We ran rev-vdW-DF2 on the reaction Zn(C2H5)F* → ZnF* + C2H5* on Mo(110) (remark: this method puts whole depositions too far uphill) and found that its reaction energy relative to isolated adsorbed species, without coadsorbate interactions is -0.89 eV.